calcium-ferrite-type CaGa2O4 [#62] | DD-r2SCANH with spin-orbit coupling | calculated energy band gap: 6.27 eV
orthorhombic Mn2CoSn [#44] | DFT-r2SCAN | bulk modulus B: 101 GPa
rhombohedral Sc2SiTe [#166], temperature: 300, mass of: Te, mass: 45.0 | Boltzmann equation in r2SCAN, with Te's mass set to 45 (remark: without scattering by electrons; metallic, and in good metals electrons carry most of the heat; the lattice part leaves out scattering by electrons, so may be too high) | orientation-averaged phonon thermal conductivity at 300 K from the Boltzmann transport equation using r²SCAN and a modified mass for one element: 23.87 W m-1 K-1 | lattice thermal conductivity along the most conductive direction at 300 K (BTE, r2SCAN, atomic mass of one element changed): 24.21 W m-1 K-1 | smallest principal component of the lattice thermal conductivity tensor at 300 K from the Boltzmann transport equation with r²SCAN and a modified mass for one element: 23.21 W m-1 K-1 | κ_lat anisotropy ratio (max/min) at 300 K from the r2SCAN phonon BTE with mass substitution on a single element: 1.04 | r2SCAN BTE isotope-pure κph at T = 300 K, averaged over directions, with one element assigned a different mass: 24.36 W m-1 K-1 | κph,a (300 K, r2SCAN BTE, modified mass for one atomic species): 24.21 W m-1 K-1
monoclinic CuMn3Br8 [#12] | r2SCAN+U+rVV10 | modulus of rigidity (G): 12 GPa | tensile modulus: 30 GPa
monoclinic ZrCu3Si2 [#12] | r2SCAN+rVV10 | ΔEf: -0.41 eV/atom
scheelite-type LiScF4 | HSE06 with independent particles, at 193 nm | HSE06 birefringence at 193 nm (if below the direct band gap): 0.008 | HSE06 refractive index at 193 nm (for photon energies below the direct gap): 1.62
rock-salt MgSe [Fm-3m], temperature: 300, grain: 20, mass of: Mg, mass: 6.0 | Boltzmann equation in r2SCAN+rVV10, with Mg's mass set to 6 | relative coherence contribution to the lattice thermal conductivity at 300 K (BTE, r2SCAN, one element's mass changed): 0.74 % | 4-phonon to total scattering rate ratio τ_4ph⁻¹/τ_tot⁻¹ for heat-carrying modes with one element's mass rescaled (phonon BTE, r2SCAN, 300 K): 19.3 % | phonon mean free path at 50% cumulative lattice thermal conductivity at 300 K (BTE, r2SCAN, one element's mass changed): 89.1 nm | κph,a (300 K, r2SCAN BTE, modified mass for one atomic species): 17.06 W m-1 K-1 | b-direction κph at 300 K from the Peierls–Boltzmann equation at the r²SCAN level, with one element assigned a different atomic mass: 17.06 W m-1 K-1 | lattice thermal conductivity along the c axis at 300 K (BTE, r2SCAN, one element's mass modified): 17.06 W m-1 K-1
ScMn6Ge6 [P6/mmm] | DFT-r2SCAN | second-highest principal plasma energy divided by the highest: 1 | solar absorptance of a flat surface: 46 % | T_vis (daylight, 10 nm thick film): 25 % | localized surface plasmon resonance quality factor −ε1/ε2 at 800 nm: 0.00 | spectral reflectance at 800 nm: 56 % | polarization contrast in reflectance at 800 nm: 11 points
orthorhombic LiCoN [#62] | DFT-r2SCAN | ΔEf: -0.26 eV/atom
CaMnF6 [R-3] | Boltzmann equation in r2SCAN+U | proportion of κ_lat due to intermode phonon tunnelling at 300 K (Boltzmann transport, r²SCAN+U): 20.91 % | mean fractional phonon linewidth ⟨Γ/ω⟩ at T = 300 K from r²SCAN+U: 5.8 %
Cu2ZnSiTe3S [P1], window: 150 450 | DFT-r2SCAN | strongest IR peak position (150–450 cm⁻¹): 414 cm^-1 | IR intensity of the strongest mode between 150 and 450 cm⁻¹: 516 km/mol per formula unit | total IR intensity per unit volume between 150 and 450 cm⁻¹: 7.78 km/mol per Å³ | relative contribution of the most intense infrared peak in the range 150–450 cm⁻¹ to the total intensity of the whole spectrum: 33 % | ω_max(Γ) without LO-TO splitting: 414 cm^-1
trigonal In2Ga4O9 [#165] | r2SCAN+rVV10, from the elastic constants | longitudinal elastic wave velocity of the polycrystalline aggregate: 6.94 km s⁻¹ | S-wave velocity VS of the polycrystalline aggregate: 3.54 km s⁻¹ | θD from the elastic constants Cij: 536 K
monoclinic TiV2O6 [#8], temperature: 300 | Boltzmann equation in the hybrid HSE06 | mean relative phonon linewidth at 300 K (BTE, HSE06): 2.80 % | relative coherence contribution to the lattice thermal conductivity at 300 K (BTE, HSE06): 6.00 %
orthorhombic Na2GeO3 [#36] | AMSET without the carriers' screening of phonons (r2SCAN's bands fitted to HSE06's, with spin-orbit coupling) | electron mobility at 900 K (AMSET): 6 cm²/Vs | n-type PF_max at 900 K calculated with AMSET: 2.0 μW/(cm K²) | n-type Seebeck coefficient S (10¹⁹ cm⁻³, 900 K, AMSET): -324 uV/K | maximum figure of merit zT under electron doping at 900 K using an assumed lattice thermal conductivity: 0.15 | electron mobility μe at 900 K along the second-highest-mobility axis (AMSET): 6 cm²/Vs | 1/τ_POP (electrons, pure crystal, 900 K): 582.2 per ps
monoclinic Cu2CdGeTe3Se [#8] | r2SCAN+rVV10 | atomic volume: 26.8 Å3/atom
cubic NaSrHfSbO6 [#216] | r2SCAN with the gap of HSE06, with independent particles | film extinction coefficient at 193 nm: 0.05 | film RI at 193 nm: 2.47